crystal & symmetry & case & method & A$_{iso}$(¹³C) [MHz] & anisotropic ¹³C HFC A$_{aniso}$ (A∥ = A$_{iso}$ + 2A_aniso) [MHz] & site spin magnetisation (Voronoi-cell integration) [electrons] \\
\hline
4H-SiC & P63mc & Cl on C's site next to interstitial H, 4H polytype, charge +1, spin 1/2, on the quasi-cubic site of C, about C1 symmetry, nucleus: C with 4 Si at 1.83 to 1.90 Å, 1.83 Å from the atom with the most spin & PBEsol on HSE06 geometries & 32.0 & 1.51 & 0.030 \\